| formula | symmetry | case | theory | remark | result |
|---|---|---|---|---|---|
| LaNb₇O₁₂ | P2₁/c | v_O center, Wyckoff site 2a, (x, y, z) = (0, 0, 0), atomic chemical potentials minimizing the defect formation energy | r²SCAN with HSE06 band edges | further charges may be stable | formation energy at the VBM for charge state +2 0.30 eV |
| lanthanum fluoride sulfide | P4/nmm | (111) surface plane, outermost layer La, subsurface S, from the bulk band edges | HSE06 hybrid DFT | - | ionization energy 5.01 eV |
| Mn₃FeB₄ | Pm | (012) surface plane, outermost layer 2 B, subsurface MnFe and, on the other side, outermost layer 2 B, subsurface 2 Mn | r2SCAN meta-GGA | - | average surface energy of the two slab faces 2.28 J m⁻²; mean surface stress (f_xx + f_yy)/2 (tension positive) 4.0 N/m |
| Cd2Ge2As3P | C2 | Ge on Cd's site | r²SCAN+rVV10 with HSE06 band edges | further charges may be stable | ZPL energy for hole capture by the +1 charge state 0.54 eV; relaxation energy E_rel (hole capture, initial charge +1) 0.24 eV; average vibrational quantum for hole capture by a center of charge +1 23 meV; lower-bound Huang-Rhys factor for capture of a hole by the defect with charge +1 10.6; classical barrier for nonradiative hole capture in charge state +1 0.09 eV; photoluminescence peak energy for radiative recombination of a valence-band hole with the defect in charge state +1 0.29 eV |
| rubidium hexafluorouranate(IV) | Cmcm | (010) surface plane, outermost layer 2 F, subsurface 2 Rb, from the bulk band edges | HSE06 hybrid DFT | - | EA 1.80 eV |
| SnV₄S₈ | F4̄3m | (100) surface plane, outermost layer 2 S, subsurface 2 S and 2 V, from the bulk band edges | r2SCAN meta-GGA | - | EA 5.17 eV |
| o-hafnia | Pca2₁ | Zr_Hf–La_Hf complex | HSE06 hybrid DFT | the host may rearrange around La_Hf–Zr_Hf(+2); the host may rearrange around La_Hf(+2) | pairing energy (positive means attraction) for (La_Hf-Zr_Hf)²⁺ formed from La_Hf²⁺ + Zr_Hf⁰ 0.01 eV |
| Sc₉Mg₃O₂ | P3̄m1 | (101̄0) surface plane, outermost layer half a plane of Sc, subsurface ScMgO, 2 Sc and ScMg | r2SCAN meta-GGA | - | out-of-plane displacement of outer scandium atoms (positive away from the slab centre) -0.03 Å |
| SnB₂S₄ | P2₁/c | (100) surface plane, outermost layer S, subsurface Sn | r2SCAN meta-GGA | - | out-of-plane displacement of outer sulfur atoms (positive away from the slab centre) 0.03 Å |
| α-ruthenium tetraphosphide | - | (111) surface plane, outermost layer P, subsurface 2 P, P and 2 Ru, from the bulk band edges | HSE06 hybrid DFT | - | EA 4.06 eV |
| strontium lanthanum gallate | I4mm | N_O center, on the 4b lattice site at 0, 0.5, 0.15 | r²SCAN with HSE06 band edges | further charges may be stable | full width at half maximum of the emission band at 300 K for electron capture at charge 0 0.60 eV |
| LuNiₓFe₁₋ₓO₃ (x = 0.75) | Pnma | random alloy | r²SCAN+U | - | average volume per atom 10.5 A^3/atom |
| 4H-SiC | P63mc | B on Si's site | HSE06 hybrid DFT | shallow levels aren't counted | highest charge state in which the defect is stable 0 e; most negative stable charge state -1 e |
| KPuSnS₃ | P2₁/m | - | r²SCAN+rVV10 | - | energy above the ground-state hull 63 meV per atom; atomization energy per atom 4.31 eV atom⁻¹; crystal density 4.66 g/cm³; E_form (SOC) -1.410 eV atom⁻¹ |
| strontium zinc tungstate | P2₁/c | Zn_W center | r²SCAN with HSE06 band edges | further charges may be stable; The perfect crystal gains by a distortion that a defect or a carrier set off in another calculation, so it is probably unstable at 0 K, and these numbers are for the undistorted form | emission linewidth at 300 K for hole capture by the -3 charge state 0.45 eV |
| HgCdSeS | R3m | Se_S center, growth conditions giving the lowest defect formation energy | r²SCAN+rVV10 with HSE06 band edges | Its formation energy is below zero at every Fermi level, so either the crystal takes up this defect in bulk, or a competing phase that would limit it isn't listed | ΔH_f (E_F = E_VBM + E_g/2) -0.11 eV |